According to HSE06+D3(BJ), ZrSn$_{2}$S$_{2}$Se$_{4}$ in P3m1, no. 156 has a formation energy of -0.89 eV per atom.
According to r²SCAN, VNb$_{2}$N$_{3}$ in Cm, no. 8 has a formation energy of -1.29 eV per atom.